- AlCuPtY3Mg3 (space group P3, No. 143), neutral Y self-interstitial, pure-element reservoirs, 27-atom supercell: HSE06 (remark: doubtful: it includes the strain energy of another functional's geometry) formation energy E_f 3.09 eV